Simulation summary

[PBEsol on r²SCAN geometries] hydroxylated anatase TiO2(001), with 4.7 terminal OH per nm², recoil ejection of H from the surface, kick along the outward normal to the H atom, which has 1 H-O bond to the surface and is outermost, 1.28 nm² cell at 0 K (remark: not checked against measurements): vertical dissociation energy for removing a neutral hydrogen atom at fixed geometry = 5.55 eV